Computed values

rVV10 run on MoI3 (No. 59), Te_{I} (site 2 of 4), sublattice concentration 1/24 (remark: doubtful: this method may have relaxed the cell to another structure than the given one) finished: theoretical largest energy gap near the Fermi level = 0.390 eV, theoretical occupied-unoccupied gap = 0.390 eV
r2SCAN run on Al3GaCo3 (No. 166) finished: density of states within about 0.4 eV of the Fermi energy = 0.399 states/eV per atom, spin polarization around the Fermi energy = 25.51 %, maximum local spin moment = 0.390 μ_B
HSEsol run on SnZrTe4 (No. 74), (110) surface plane, film thickness 14.0 Å finished: theoretical band gap Eg = 0.0 eV
HSE06 run on Pb3SrS4 (No. 65), Sb_{S} (next to 5 Pb and 1 Sr), sublattice concentration 1/16 (remark: doubtful) finished: cell spin magnetic moment = 0.500 μ_B, maximum local spin moment = 0.199 μ_B
HSE06 run on Pb2CdSe2Te (P-3m1), (11-20) surface, 8.6 Å film finished: ionization potential (IP) = 5.3 eV
r2SCAN run on Co4PdNi (P-6m2), neutral Co vacancy (next to 9 Co and 3 Pd), 54-atom cell, from the pure elements finished: defect formation enthalpy ΔHf = 1.8 eV
HSE06 run on Rb2PdF2Cl2 (Pmm2), neutral F vacancy, 28-atom cell, from the pure elements (remark: doubtful: it includes the strain energy of another functional's geometry) finished: defect formation enthalpy ΔHf = 3.9 eV
r²SCAN+SOC run on Ti3MoN2 (C2/m), (100) surface, 8.5 Å film finished: density of states within about 0.2 eV of the Fermi energy = 0.595 states/eV per atom
SevenNet-l3i5 (machine-learned potential) run on Cu2AgPSe4 (No. 121), (100) surface plane, film thickness 14.3 Å finished: surface formation energy = 0.3 J m-2
PBEsol run on Pt6Ca3B2Si (No. 12), neutral V_{Ca} (20-fold site), 36-atom supercell finished: density of states within about 0.4 eV of the Fermi energy = 0.314 states/eV per atom
r2SCAN run on AgInSeO5 (C2/c), neutral Se vacancy, 32-atom cell (remark: doubtful: two programs disagree under PBEsol) finished: cell spin magnetic moment = 1.999 μ_B
PBEsol run on Hf2CoAl3 (P63/mmc), neutral B interstitial, 36-atom cell, from the pure elements finished: defect formation enthalpy ΔHf = 0.4 eV